{"formula": "TiNiPt2AlGa", "sg": "Pmm2, no. 25", "case": "SL with (m, n) = (1, 1)", "xc": "r²SCAN", "mean distance from Ga to its 12 nearest neighbours [Å]": 2.710}
{"formula": "Hf2Ti2In2AlGa", "sg": "Pmm2, no. 25", "case": "SL with (m, n) = (1, 1)", "xc": "r²SCAN", "mean distance from Ga to its 12 nearest neighbours [Å]": 2.887}